DFT results

Q: What does r²SCAN+D3(BJ) give for rhombohedral GeSbS₃ (R-3)?
A: The softest optical mode frequency at q = 0 (negative if unstable) is -31.18 cm^-1.

Task: estimate the PBEsol+SOC result for tetragonal TiCo₂Al₂ (I4/mmm) (2 GPa).
Answer: density of states within about 0.2 eV of the Fermi energy 0.855 states/eV per atom, largest single-site spin moment (m_max) 1.262 μ_B and highest atom-resolved orbital moment m_L in absolute value 0.044 μ_B